1. amorphous SiO2 with a surface OH density of 4.1 nm⁻², reaction O-H* + SiMe4 → O-SiMe3* + CH4 (first ligand exchange), 1.45 nm² cell: r2SCAN+rVV10 (remark: one patch of a glass that a learned potential made; the reference surface relaxed to a lower form) post-reaction bond distance R(Si-O) of the newly formed bond 1.69 Å
2. a 5-atom Bi cluster on Pt(111), lowest heaped or upright form: r2SCAN+rVV10 (remark: the program warned about an electronic state) closest Bi···Bi contact within the cluster 3.16 Å, d_min to surface Pt 2.67 Å, net Bader charge of the cluster 2.29 e, total Hirshfeld spin moment of the cluster 0.0 Bohr magnetons, E_adh (vs. isolated cluster at its as-adsorbed geometry, positive if bound) 11.71 eV
3. alpha-Al2O3, Re substitutional on Al, net spin 1 μB at charge -1 and 0 μB at charge -2: HISS + one-dimensional multiphonon theory with HSE06 coupling (remark: such values missed their lab check badly, and real capture can be far faster) direct multiphonon electron capture cross-section at 300 K, charge state -1 1.1e-18 cm²
4. zincblende ZnS (F-43m, no. 216), Ca substitutional on Zn, with the pure elements as reservoirs: HSE06 (remark: not checked against measurements) formation energy (EF = Eg/2) -1.31 eV, equilibrium charge state for a mid-gap Fermi level 0.00 e, formation energy (charge 0, Fermi level at VBM) -1.31 eV
5. amorphous In-Ga-Zn-O (In:Ga:Zn = 1:2:1), Ga atom (bonded to 5 O; 3.74 Å from the defect) at interstitial H (charge -1; as H on metal; nearest metals Ga at 1.6 Å, Ga at 2.7 Å, Zn at 2.7 Å, Zn at 3.0 Å and Zn at 3.3 Å): r2SCAN (remark: not checked against measurements; a learned potential made the glass; usually not the lowest form at this charge; without the cell's charged background, about 0.2 eV higher per unit of positive charge; with the core hole its sign may differ) initial-state Ga 1s core-level binding energy shift relative to the Ga average in the defect-free film 0.16 eV, Ga 1s binding energy shift in the initial-state approximation, relative to the same atom without the defect -0.11 eV
6. otherwise hydrogen-passivated Si0.5Ge0.5(001)-2×1 surface, gain peak (mostly the symmetric Ge-H stretch of GeH3 bonded to Si) in the infrared difference spectrum (after less before, reacting groups only, field normal to the surface, 20 cm-1 line width) of the step Ge2H6(g) → GeH3* + GeH3* (at the two atoms of one dimer (bare Si and bare Si)), 2.5 nm² cell: r2SCAN+rVV10 (remark: not checked against measurements; the product may have lower forms) height-matched single-line IR intensity gained per simulation cell 55 km/mol
7. hexagonal BN, pair made of a B antisite on the N site and a Mg substitutional on B, at the measured lattice, charge 0, spin 1/2, about C1 symmetry, nucleus: N with 3 B at 1.45 to 1.47 Å, 2.52 Å from the atom with the most spin: PBEsol on HSE06 geometries isotropic hyperfine parameter A_iso of ¹⁴N -0.28 MHz, ¹⁴N dipolar HFCC A_dip (A∥ = A_iso + 2A_dip) 1.11 MHz, site spin magnetisation (Voronoi-cell integration) 0.020 electrons
8. gaseous BMe2(hfac), name: (hexafluoroacetylacetonato)dimethylborane: binary-encounter-Bethe (BEB) theory on G0W0 levels//ωB97X-D3(BJ) (remark: this method missed its lab check) maximum total electron-impact ionization cross section 25.5 Å²
9. reaction Ni(acac)2(g) + 6 Zn(C2H5)2(g) → Ni(s) + 6 Zn(g) + 15 C2H4(g) + 4 CO(g) + 7 H2(g), acac: acetylacetonate: ωB97M-V with measured sublimation enthalpies (remark: this method missed its lab check) 298 K reaction enthalpy 16.88 eV
10. wurtzite AlN (P63mc, no. 186), pair made of a Zn substitutional on Al and a Zn substitutional on Al, charge 0, spin 1, about Cs symmetry, nucleus: Al with 4 N at 1.87 to 1.90 Å, 2.91 Å from the atom with the most spin: r2SCAN on HSE06 geometries (remark: sensitive to the k-mesh) ²⁷Al nuclear quadrupole coupling constant (NQCC) 4.01 MHz, site spin magnetisation (Voronoi-cell integration) -0.004 electrons
11. amorphous In-Zn-O with In:Zn = 2:1, In atom (bonded to 5 O; 3.17 Å from the defect) at interstitial H (charge +1; as a hydroxyl; nearest metals Zn at 2.4 Å, In at 2.8 Å, In at 2.8 Å, In at 2.9 Å and In at 3.2 Å): r2SCAN (remark: such values missed their lab check, which had only other elements; a learned potential made the glass; the sign means little, as η is near 1) ¹¹⁵In C_Q 202 MHz, asymmetry parameter η of the electric field gradient tensor 0.99
12. amorphous In-Ga-Zn-O (In:Ga:Zn = 2:3:1), Ga atom (neighbours O at 1.86, 1.91, 1.94 and 2.26 Å; H at 1.68 Å; nearest metal Zn at 3.02 Å; 1.68 Å from the defect) at an O vacancy with one H 5.5 Å away (charge +1; as H on metal; the missing O was bonded to 1 In and 2 Ga; the metals nearest to the vacant site are Ga at 1.8 Å, Ga at 2.1 Å, In at 2.3 Å, Ga at 2.8 Å and Ga at 3.3 Å): r2SCAN (remark: such values missed their lab check; a learned potential made the glass) ⁷¹Ga C_Q -24.3 MHz, asymmetry parameter η of the electric field gradient tensor 0.52
13. the reaction (CH3)2NNH2* → CH3N(CH2)NH2* + H* on Ru(0001) precovered with 1.3 hfac per nm², 1.59 nm² cell, hfac: hexafluoroacetylacetonate: RPBE//rev-vdW-DF2 forward activation barrier from the adsorbed reactant 0.69 eV
14. amorphous In-Ga-Zn oxide (In:Ga:Zn = 1:3:6), O atom (neighbours Ga at 1.90 Å (which has 5 O), Zn at 1.95 Å (4 O), In at 2.13 Å (5 O), Zn at 2.48 Å (4 O); 2.6 Å from the defect) at an O vacancy holding two H (charge 0; as two H on metals; the missing O was bonded to 3 In and 1 Zn; nearest metals Zn at 2.3 Å, In at 2.3 Å, In at 2.4 Å, In at 2.5 Å and In at 3.0 Å): LAK on r2SCAN geometries (remark: such values missed their lab check; a learned potential made the glass) ¹⁷O quadrupolar coupling constant C_Q 2.87 MHz, asymmetry parameter η of the electric field gradient tensor 0.19
15. gas-phase dissociative electron attachment e⁻ + BMe2Ph → BMePh⁻ + CH3: B2GP-PLYP-D3(BJ)//ωB97X-D3(BJ) (remark: not checked against measurements; a ground state's spin is unsure) thermodynamic threshold (T = 0 K) 3.96 eV
16. a-GeSe, reaction Ge-Ge + H2 → Ge-H + H-Ge of one molecule with one Ge-Ge bond, at one 2.55 Å bond picked as typical, with the attacked Ge bonded to 2 Se and 2 Ge, and the leaving Ge to 3 Se and 1 Ge at angles of 105°, 115° and 132° to the bond, at the transition state: r2SCAN+rVV10 (remark: a learned potential made the glass; other bonds change too; a higher saddle may lie on the way) wavenumber of the imaginary mode with the remaining glass immobilised 60 1/cm, separation between the attacked Ge and the departing Ge 3.54 Å, internuclear distance r between the target germanium and the molecule's hydrogen atom that attacks it 1.81 Å, distance between the attacking H of the molecule and the transferred H 0.90 Å, Ge(leaving)–H(transferred) distance 1.81 Å
17. substitutional Mn on the Si sublattice at the Σ5 (310)[001] symmetric tilt boundary in fluorite CoSi2, 1.12 solute atoms per nm²: RPBE (remark: not checked against measurements; a lower structure may exist) segregation energy relative to the equivalent site in bulk CoSi2 (negative if bound), most stable site -0.59 eV
18. Cl at the coincidence interface of Cu(111) with O-terminated α-Al2O3(0001), one solute atom per 0.72 nm², matched at 13:4 surface cells, rotated by 13.9°, Al2O3 strained by -4.2% and -4.2%: r2SCAN (remark: this method missed its lab check; an idealized interface, with no sites tried inside the Al2O3; the host has moments that may be an artifact; the conductor would break within itself first; the fracture surfaces are metastable; the bare oxygen-rich face may have a lower form) Rice-Wang change in work of separation per solute atom, solute on the Cu fracture surface (negative if embrittling) -3.38 eV, ΔW_sep (solute on the Cu fracture surface) -0.75 J/m^2
19. amorphous In-Ga-Zn-O (In:Ga:Zn = 1:4:1), H atom (of a hydroxyl; nearest O at 0.974 and 1.91 Å; its O has Ga at 1.88 Å (which has 4 O), In at 2.10 Å (6 O)) at interstitial H (charge -1; as a hydroxyl; nearest metals Ga at 2.5 Å, Ga at 2.6 Å, In at 2.8 Å, Ga at 2.8 Å and Ga at 3.6 Å): HSE06 on r2SCAN geometries (remark: such values missed their lab check, which had only other elements; a learned potential made the glass; metals trap two of the electrons, and in HSE06 such forms are almost never as stable as charge +1) C_Q(²H) 0.262 MHz, asymmetry parameter η of the electric field gradient tensor 0.09
20. amorphous InGaZnO4 cooled from the melt at 3 K/ps, Ga atom (neighbours O at 1.80, 1.84 and 1.91 Å; H at 1.59 Å; nearest metal Ga at 3.02 Å; 1.59 Å from the defect) at an O vacancy with one H 3.4 Å away (charge -1; as H on metal; the missing O was bonded to 2 Ga and 2 Zn; the metals nearest to the vacant site are Zn at 1.3 Å, Zn at 1.6 Å, Ga at 2.3 Å, In at 2.8 Å and Ga at 3.2 Å): LAK ΔSCF on r2SCAN geometries (remark: not checked against measurements; a learned potential made the glass; it may ionize in a larger cell; metals trap two of the electrons, and in HSE06 such forms are almost never as stable as charge +1; without the cell's charged background, about 0.2 eV higher per unit of positive charge) Ga 2p core-level binding energy shift relative to the Ga average in the defect-free film -0.34 eV
21. TiO2 in the rutile structure, (101) film clamped to the lattice of SnO2, space group P1: r2SCAN+rVV10 (remark: not checked against measurements) mean titanium–ligand distance 1.950 Å, minimum bond length around Ti 1.847 Å, effective number of neighbours coordinating titanium 5.3, largest titanium shift from the ideal position 0.19 Å, largest oxygen shift from the ideal position 0.05 Å
22. CH4 on GaAs(100)-(2×2) terminated by As-S dimers, coverage 0.78 per nm², intact: r2SCAN+rVV10 closest-contact distance between adsorbate H and surface As atoms not bonded to each other 3.25 Å, largest adsorption-induced change in C-H bond length 0.003 Å
23. interfacial N dangling bond backed by two Si and one Ga, with F added, in Si3N4 on the polar faces of Al0.25Ga0.75N, 1.3 Å into the amorphous Si3N4 from interface 1, the metal face, (0001), of Al0.25Ga0.75N against Si3N4: HISS (remark: one site in one model; the carrier is trapped on other atoms nearby; the site was built around H, so may be tight; a lower structure may be missing; the passivant also bonds to other atoms; not checked against measurements) binding energy Eb referenced to an isolated F atom, positive for a bound state, with the defect charge unchanged at 0 1.64 eV
24. pristine Cu(100), band of the Cu-O stretch of O bonded to Cu and Mo (one mode per cell) at the reacting site after the step MoO2Cl2 → MoO2Cl* + Cl*, 1.0 nm² cell: PBEsol (remark: such values missed their lab check in r2SCAN+rVV10; the product may have lower forms) harmonic frequency ω 319 1/cm